Simulation summary

r²SCAN+U run on Cs₂KCeCl₆ (Fm3̄m, cubic) finished: Ce magnetic moment = 0.99 Bohr magnetons
r²SCAN+rVV10 run on In6Br5Cl (Immm) finished: me* (DOS) = 0.40 mₑ, 300 K effective density of conduction-band states NC = 6.3e+18 cm⁻³, spacing of the two lowest CBs = 0.46 eV, effective hole mass = 0.28 mₑ, m*_DOS,h = 0.62 mₑ, effective density of states for holes at T = 300 K = 1.2e+19 cm⁻³
DFT-r2SCAN run on LaPd₂SnP (P4/nmm, tetragonal) finished: absorptive part of the interband relative permittivity at 3 eV = 11, absorptive part of the interband relative permittivity at 5 eV = 7.1
DFT-r2SCAN run on Co3Zn (P4/mmm) finished: d ln M/d ln V = 0.47, bulk modulus = 176 GPa
r²SCAN+rVV10 run on SOBr₂ (Pca2₁, orthorhombic) finished: energy offset between the first and second valence bands = 0.00 eV
r²SCAN+rVV10 shifted to the HSE06 gap run on double perovskite Cs₂AgInBr₆ (Fm3̄m, cubic) finished: direct contribution to the absorption coefficient at 589 nm = 0.79 per μm, maximum theoretical PV efficiency for a 0.5-micrometer-thick absorber (direct absorption only) = 14.8 %
DFT-r2SCAN run on Sr₂LaPd₄Ge₄ (Immm, orthorhombic) finished: absorptive part of the interband relative permittivity at 0.5 eV = 45, absorptive part of the interband relative permittivity at 0.75 eV = 35, absorptive part of the interband relative permittivity at 1 eV = 29, absorptive part of the interband relative permittivity at 1.25 eV = 31, absorptive part of the interband relative permittivity at 1.5 eV = 19, absorptive part of the interband relative permittivity at 2 eV = 11
r²SCAN+rVV10 run on CoN2F2 (P-3m1) finished: elastic constant C11 = 92.2 GPa, elastic constant C12 = 35.9 GPa, elastic constant C13 = 14.5 GPa, elastic constant C33 = 22.0 GPa, elastic constant C44 = 0.6 GPa, elastic constant C14 = 0.1 GPa
DFT-r2SCAN run on ScPt5Sb (P4/mmm) finished: plasma energy ħω_p = 2.46 eV, vF,rms = 5.66 ×10⁵ m/s, electrical resistivity times electron MFP = 51.8 ×10⁻¹⁶ Ω m², minimum plasma frequency = 2.20 eV, maximum plasma frequency = 2.90 eV, electrical resistivity times electron mean free path (ρ·λ) for transport along the best axis = 41.5 ×10⁻¹⁶ Ω m²
DFT-r2SCAN run on SrCaGa (Pnma) finished: calculated E_gap = 0.00 eV
r²SCAN+rVV10 run on BaMgBiSb (I4/mmm) finished: Ba 5p orbital occupancy per atom = 6.0, band center ε_5p − EF of occupied Ba states = -13.54 eV, Bi 6s orbital occupancy per atom = 1.8, band center ε_6s − EF of occupied Bi states = -10.54 eV, Bi 6p orbital occupancy per atom = 4.8, band center ε_6p − EF of occupied Bi states = -2.00 eV
DFT-r2SCAN run on Zn₃Ga (Pm3̄m, cubic) finished: wavelength of the dip in R(λ) = 570 nm, reflectivity at the dip = 78 %
DFT-r2SCAN run on Mn₅B₆ (Cmmm, orthorhombic) finished: elastic constant C11 = 547 GPa, elastic constant C12 = 117 GPa, elastic constant C13 = 145 GPa, elastic constant C22 = 513 GPa, elastic constant C23 = 120 GPa, elastic constant C33 = 401 GPa
DFT-r2SCAN run on HfCo₆Ga₆ (Immm, orthorhombic) finished: average QTAIM atomic volume of Hf = 14.2 Å³, average QTAIM atomic volume of Co = 12.2 Å³, average QTAIM atomic volume of Ga = 14.2 Å³
DFT-r2SCAN run on Ti₃TlN (Pm3̄m, cubic) finished: elastic constant C11 = 254 GPa, elastic constant C12 = 103 GPa, elastic constant C44 = 70.4 GPa
DFT-r2SCAN run on CaTiPt₂ (P4/mmm, tetragonal) finished: bulk elastic modulus = 116 GPa
DFT-r2SCAN run on PdCu₆ (R3̄m, rhombohedral) finished: plasma energy ħω_p = 7.23 eV, vF,rms = 9.19 ×10⁵ m/s, electrical resistivity times electron MFP = 8.87 ×10⁻¹⁶ Ω m², minimum plasma frequency = 6.84 eV, maximum plasma frequency = 7.42 eV, electrical resistivity times electron mean free path (ρ·λ) for transport along the best axis = 8.52 ×10⁻¹⁶ Ω m²
DFT-r2SCAN run on Zr2Pd2Zn (P4/mbm) finished: Zr 4d orbital occupancy per atom = 3.1, band center ε_4d − EF of occupied Zr states = -2.31 eV, Pd 4d orbital occupancy per atom = 9.2, band center ε_4d − EF of occupied Pd states = -4.07 eV, Zn 3d orbital occupancy per atom = 10, band center ε_3d − EF of occupied Zn states = -7.03 eV
r²SCAN+U run on Ni₇(TeO₃)₆Cl₂ (R3̄, rhombohedral) finished: Vzz(Te) = -46.8 ×10²¹ V/m², quadrupole asymmetry parameter for tellurium = 0.45, Vzz(Cl) = 1.18 ×10²¹ V/m², quadrupole asymmetry parameter for chlorine = 0.00, Cl NQCC (absolute value) = 2.33 MHz, maximum chlorine nuclear quadrupole resonance (NQR) frequency = 1.17 MHz
DFT-r2SCAN run on ZrTi2Ni3PdAs4 (Pm) finished: Vzz(Zr) = -2.48 ×10²¹ V/m², quadrupole asymmetry parameter for zirconium = 0.07, Zr NQCC (absolute value) = 10.6 MHz, maximum zirconium nuclear quadrupole resonance (NQR) frequency = 3.17 MHz
DFT-r2SCAN run on Co₂Al₅ (P6₃/mmc, hexagonal) finished: ε1 at 633 nm = 9.5, dielectric loss factor ε″ at 633 nm wavelength = 24
DFT-r2SCAN run on SrMgAgZn₂ (Imm2, orthorhombic) finished: plasma energy ħω_p = 5.94 eV, vF,rms = 7.55 ×10⁵ m/s, electrical resistivity times electron MFP = 11.3 ×10⁻¹⁶ Ω m², minimum plasma frequency = 5.54 eV, maximum plasma frequency = 6.19 eV, electrical resistivity times electron mean free path (ρ·λ) for transport along the best axis = 9.99 ×10⁻¹⁶ Ω m²
DFT-r2SCAN run on Ti₁₁Sb₅ (I422, tetragonal) finished: optical reflectivity R at 450 nm = 43 %, optical reflectivity R at 550 nm = 47 %, optical reflectivity R at 633 nm = 54 %, optical reflectivity R at 650 nm = 55 %
r²SCAN+rVV10 run on Y₆SbTe₂Se₃ (C2/m, monoclinic) finished: optical reflectivity R at 450 nm = 23 %, optical reflectivity R at 550 nm = 25 %, optical reflectivity R at 633 nm = 36 %, optical reflectivity R at 650 nm = 39 %
r²SCAN shifted to the HSE06 gap + spin-orbit coupling run on CaThN₂ (I4₁/amd, tetragonal) finished: calculated absorption onset relative to the band gap = 0.68 eV, direct absorption edge (α = 10 μm⁻¹) = 2.82 eV, direct contribution to the absorption coefficient at 589 nm = 0.44 per μm, maximum theoretical PV efficiency for a 0.5-micrometer-thick absorber (direct absorption only) = 15.9 %
r²SCAN+U+rVV10 run on Rb2MoI5Br (Fmm2) finished: E_hull = 56 meV/atom, ρ = 4.68 g/cm³, formation energy with SOC = -0.997 eV per atom
r²SCAN+rVV10 shifted to the HSE06 gap run on BaLaO₂Cl (P4mm, tetragonal) finished: ordinary-ray index of refraction at a wavelength of 589 nm = 1.84, refractive index for 589 nm light polarised parallel to the c-axis = 1.79
r²SCAN+U run on NiPt(BO₃)₂ (R3̄, rhombohedral) finished: conduction-band effective mass parallel to the ab plane = 3.2 mₑ, electron mass parallel to the c-axis = 3.7 mₑ
DFT-r2SCAN run on YPd₂GeSi (P4/nmm, tetragonal) finished: orbital-resolved DOS at EF for Y 4d (eV⁻¹ per Y atom) = 0.73, orbital-resolved DOS at EF for Pd 4d (eV⁻¹ per Pd atom) = 0.29, orbital-resolved DOS at EF for Ge 4s (eV⁻¹ per Ge atom) = 0.084, orbital-resolved DOS at EF for Ge 4p (eV⁻¹ per Ge atom) = 0.30, orbital-resolved DOS at EF for Si 3p (eV⁻¹ per Si atom) = 0.55
DFT-r2SCAN run on Rb₄PbU₃O₁₂ (Im3̄m, cubic) finished: average QTAIM atomic volume of Rb = 23.3 Å³, average QTAIM atomic volume of Pb = 20.3 Å³, average QTAIM atomic volume of U = 14.4 Å³, average QTAIM atomic volume of O = 15.2 Å³
DFT-r2SCAN run on NdCoAsO (P4/nmm, tetragonal) finished: density of electronic states at εF = 0.23 per eV per atom
r²SCAN + spin-orbit coupling run on T2-MgAl₂C₂ finished: spin-orbit-induced spin splitting in the valence band = 0.00 meV, linear-in-k valence-band spin-splitting parameter = 0.00 eV Å, conduction-band spin splitting = 0.00 meV, conduction band spin splitting parameter αc = 0.00 eV Å